Calculated properties

| Compound | Space group | System | Theory | Remark | Ir-C bond length (4 nearest C atoms) [Å] | k_stretch(Ir–C) for the 4 nearest C atoms [eV/Å²] |
|---|---|---|---|---|---|---|
| 3C-SiC | F-43m, cubic | Ir_Si, net charge +1 e | DFT-PBEsol | from a small supercell, whose images affect the defect strongly | 1.97 | 12.0 |